Simulation summary

Q: What does r²SCAN+rVV10 give for PbPdF4 in I4/mcm?
A: The density is 7.02 g cm⁻³, the energy above the lowest-energy combination of other phases is 3 meV per atom and the cohesion energy is 3.86 eV/atom.
Experimentally, it has a density of 6.92 g/cm³ (KBrF4 type, X-ray).